Simulation summary

ZrV (space group P4/nmm) by DFT (r2SCAN) => mean Bader basin volume (Zr) 20.3 Å³, mean Bader basin volume (V) 17.8 Å³
PtCuAu14 (space group Amm2) by DFT (r2SCAN) => mean Bader basin volume (Pt) 17.8 Å³, mean Bader basin volume (Cu) 11.6 Å³, mean Bader basin volume (Au) 17.4 Å³
TiCo6Zn5 (space group P2/m) by DFT (r2SCAN) => mean Bader basin volume (Ti) 9.4 Å³, mean Bader basin volume (Co) 12.8 Å³, mean Bader basin volume (Zn) 12.0 Å³
U2PH2Se (space group P-3m1) by DFT (r2SCAN) => mean Bader basin volume (U) 19.5 Å³, mean Bader basin volume (P) 23.3 Å³, mean Bader basin volume (H) 6.4 Å³, mean Bader basin volume (Se) 25.6 Å³
C8H22Al2F2N2O8P2 (space group P-1) by r2SCAN+rVV10 => mean Bader basin volume (N) 10.1 Å³, mean Bader basin volume (H) 5.8 Å³, mean Bader basin volume (Al) 3.5 Å³, mean Bader basin volume (C) 8.6 Å³, mean Bader basin volume (P) 2.7 Å³, mean Bader basin volume (O) 18.1 Å³
Cu2P3O10 (space group P21/m) by DFT (r2SCAN) => mean Bader basin volume (Cu) 8.3 Å³, mean Bader basin volume (P) 2.8 Å³, mean Bader basin volume (O) 14.1 Å³
C16H18O3 (space group P2_1) by r2SCAN+rVV10 => mean Bader basin volume (C) 9.2 Å³, mean Bader basin volume (H) 5.9 Å³, mean Bader basin volume (O) 14.2 Å³
Pr2MgNi2 (space group P4/mbm) by DFT (r2SCAN) => mean Bader basin volume (Pr) 23.1 Å³, mean Bader basin volume (Mg) 14.5 Å³, mean Bader basin volume (Ni) 25.1 Å³
Pd4Si (space group Fdd2) by DFT (r2SCAN) => mean Bader basin volume (Pd) 16.9 Å³, mean Bader basin volume (Si) 8.6 Å³
Ir3In2Sn2 (space group C2/m) by DFT (r2SCAN) => mean Bader basin volume (Ir) 21.2 Å³, mean Bader basin volume (In) 18.2 Å³, mean Bader basin volume (Sn) 20.2 Å³
Ba4GeSeBr2 (space group P2/m) by r2SCAN+rVV10 => mean Bader basin volume (Ba) 30.9 Å³, mean Bader basin volume (Ge) 50.2 Å³, mean Bader basin volume (Se) 44.2 Å³, mean Bader basin volume (Br) 44.0 Å³
Ti6VAl3 (space group P2_1/m) by DFT (r2SCAN) => mean Bader basin volume (Ti) 13.8 Å³, mean Bader basin volume (V) 19.1 Å³, mean Bader basin volume (Al) 20.6 Å³